Simulation summary

K2ZrMoO6 in P4/mmm, at p = 4 GPa by PET-OMat-S (machine-learned potential) => volume 13 Å³/atom